Computed values

formula	symmetry	case	functional	average nearest-neighbor distance ⟨dNN⟩ [Å]	slab thickness d between the centres of the outermost atoms [Å]	shortest interatomic distance d_min [Å]
KTlCu2Cl4	I222, no. 23	(100)-oriented surface, 11.0 Å thick layer	r2SCAN	2.381	10.11	2.111